{"formula": "gaseous SiHCl2I⁺", "case": "doublet, cation of: dichloroiodosilane", "xc": "ωB97X-D3(BJ)", "largest Cl-Si-H angle [degrees]": 116, "smallest Cl-Si-I angle [degrees]": 93, "largest Cl-Si-I angle [degrees]": 107, "H-Si-I angle [degrees]": 105}